Crystal & Space group & Case & Method & Energy in RPBE above the mixture of its competing phases [meV per atom] \\
\hline
orthorhombic LiNb$_{2}$O$_{5}$ & Cmcm, orthorhombic & compare: mixture & RPBE against the same mixture relaxed again & 12 \\